First-principles data

rev-vdW-DF2 gives tetragonal Zr-Nb-Fe-Sn compound ZrNbFe4Sn2 (P4/mmm, No. 123) a formation energy from the elements of -0.2 eV atom⁻¹.
DFT (r2SCAN) gives the (001) surface of Nb6BiSb (Fmmm) a workfunction of 3.5 eV.
DFT (r2SCAN) predicts that monoclinic strontium copper oxide (SrCu4O3) (Cm, No. 8) has a calculated density of 5.86 g/cm^3, an E_hull (compound itself excluded from the hull) of 54 meV/atom and an E_coh of 4.35 eV atom⁻¹.
DFT (r2SCAN) gives cubic Mn-Al compound Mn5Al8 (I-43m, No. 217) a formation energy from the elements of -0.3 eV atom⁻¹. Experimentally, Mn5Al8 (R3m) has a formation enthalpy of -40.8 kcal/mol (298 K).